{"compound": "β-BaB4O7", "method": "Boltzmann equation in r2SCAN", "Wigner coherence term as a fraction of the total lattice thermal conductivity at 600 K (r2SCAN, Boltzmann transport) [%]": 20.40, "r2SCAN BTE mode-averaged phonon linewidth normalized by frequency at 600 K [%]": 2.11, "average lattice thermal conductivity at 600 K (r2SCAN) [W/m·K]": 5.88}
{"compound": "ordered MgSe0.8S0.2", "space_group": "Cmc2_1, no. 36", "system": "temperature: 300", "method": "r²SCAN", "κ_L along c at 300 K (r2SCAN-BTE) [W/m·K]": 12.90}
{"compound": "NaPd6PuO8", "space_group": "Pm-3, no. 200", "method": "r²SCAN", "G-modulus [GPa]": 42, "E-modulus [GPa]": 117}
{"compound": "Ba2Tl3Sn", "space_group": "P3m1, no. 156", "method": "r²SCAN", "density ρ [g/cm3]": 7.67, "energy above the convex hull of competing phases [meV per atom]": 31, "cohesive energy of the solid [eV atom⁻¹]": 2.80, "DOS(E_F) [per eV per atom]": 0.60}
{"compound": "TiTa", "space_group": "P2_1/m, no. 11", "method": "r²SCAN", "enthalpy of formation [eV atom⁻¹]": 0.05}
{"compound": "NbO(AsO4)", "space_group": "Pnma, no. 62", "method": "r²SCAN", "enthalpy of formation [eV atom⁻¹]": -2.10}
{"compound": "Mg2ZrIn3", "space_group": "P4/mmm, no. 123", "system": "(102) surface plane", "method": "r²SCAN", "surface formation energy [J m-2]": 0.78}
{"compound": "α-MgSO4", "system": "temperature: 300, mass of: Mg, mass: 58.7", "method": "Boltzmann equation in r2SCAN+U+rVV10, with Mg's mass set to 58.7", "ratio of four-phonon to total scattering for heat-transporting modes at T = 300 K in an r2SCAN+U BTE calculation with the mass of one atomic species altered [%]": 6.9, "κ-weighted median phonon MFP at 300 K with mass substitution on one element (Boltzmann transport, r2SCAN with Hubbard U) [nm]": 22.7, "a-axis lattice thermal conductivity at 300 K (BTE, r2SCAN+U, atomic mass of one element modified) [W/m·K]": 10.50, "b-axis lattice thermal conductivity κ_l at T = 300 K from Boltzmann transport theory in r2SCAN+U, with one element assigned a different mass [W/m·K]": 6.76, "lattice thermal conductivity along the c axis at 300 K (BTE, r2SCAN+U, one element's mass altered) [W/m·K]": 6.95}